DFT results

| Crystal | Space group | System | Theory | Result |
|---|---|---|---|---|
| Mn3Ga | No. 11 | +1% biaxial strain in the (010) plane | DFT-PBE | ΔE vs. the undeformed cell 2.233 meV/atom; average in-plane normal stress (+ tensile, − compressive) 3.071 GPa |
| Sr3Hf2ZrO9 | P4/mmm | -1.5% biaxial strain in the (001) plane | DFT (r2SCAN) | out-of-plane strain ε_⊥ for the (001) orientation 0.693 % |